Simulation summary

IrCuBaO6 [C2] was studied in r²SCAN, where its mean Bader basin volume (Ba) equals 25.3 Å³, its mean Bader basin volume (Cu) equals 8.4 Å³, its mean Bader basin volume (Ir) equals 10.5 Å³ and its mean Bader basin volume (O) equals 14.7 Å³.

Cu5IrMg6 [Cmmm] was studied in r²SCAN, where its mean Bader basin volume (Mg) equals 5.6 Å³, its mean Bader basin volume (Ir) equals 32.0 Å³ and its mean Bader basin volume (Cu) equals 23.1 Å³.